First-principles data

BaAg2GeS4(001) surface (I222), 4.0 Å thick film by DFT (r2SCAN) => ionisation energy 5.78 eV
Sc2Ge2Se5 (Cm), (010) surface, 8.2 Å film by hybrid DFT (HSE06) => ionisation energy 5.45 eV
FrLuS2(11-20) surface (P6_3/mmc), 6.0 Å thick film by DFT (r2SCAN) => ionisation energy 3.88 eV
Fr2MoOCl5(100) surface (I4mm), 7.3 Å thick film by hybrid DFT (HSE06) => ionisation energy 6.72 eV
16H polytype of cadmium iodide (P6_3mc), sheet, 1L by HSE12s => ionisation energy 7.08 eV
GaAlBAs3(100) surface (Imm2), 7.5 Å thick film by HISS => ionisation energy 5.38 eV
Al2B2P3As(11-20) surface (P3m1), 8.8 Å thick film by hybrid DFT (HSE06) => ionisation energy 5.51 eV
rock salt potassium bromide(001) surface, 16.4 Å thick film by DFT (r2SCAN) => ionisation energy 6.27 eV [measured: KBr (Fm-3m): ionisation energy = 8.37 eV (photoelectric threshold)]
MgGa2Te4 (I-42m), (101) surface, 16.1 Å film by OFR2 => ionisation energy 5.39 eV
RbK5As2 (P3m1), (11-20) surface, 11.5 Å film by hybrid DFT (HSE06) => ionisation energy 2.48 eV
SrUO4 (R-3m), (11-20) surface, 7.8 Å film by MVS => ionisation energy 5.03 eV
ThIrBi(110) surface (F-43m), 4.8 Å thick film by DFT (PBEsol) => ionisation energy 3.43 eV
KTlCl4(101) surface (I4_1/a), 12.6 Å thick film by DFT (PBEsol) => ionisation energy 7.00 eV
silicon monotelluride (C2), sheet, 1L by vdW-DF-cx => ionisation energy 4.29 eV
beryllium nitride, (10-10) film, thickness ≈ 7 Å, Mg substituted for the outermost Be by DFT (r2SCAN) => ionisation energy 3.37 eV
Pt2S3Se, sheet by hybrid DFT (HSE06) => ionisation energy 6.75 eV
In2Al3P5 (R3m), (11-20) surface, 6.0 Å film by HSEsol => ionisation energy 5.99 eV
KGeTe3(001) surface (P-1), 13.0 Å thick film by DFT (r2SCAN) => ionisation energy 3.87 eV
CuBiS2(11-20) surface (R-3m), 4.2 Å thick film by DFT (PBEsol) => ionisation energy 5.21 eV
KCaAs(100) surface (P4/nmm), 12.7 Å thick film by r²SCAN+D3(BJ) => ionisation energy 3.56 eV
Ruddlesden-Popper strontium orthotitanate(100) surface, 3.9 Å thick film by r²SCAN+SOC => ionisation energy 4.33 eV
Bi2PoSe2 (R3m), sheet, 3 layers by vdW-DF-C09 (remark: doubtful) => ionisation energy 6.09 eV
K2SCl4Br2 (I4/m), (101) surface, 5.7 Å film by MS1 => ionisation energy 6.45 eV
GaBN2 (P3m1), (11-20) surface, 4.3 Å film by DFT (PBEsol) => ionisation energy 5.24 eV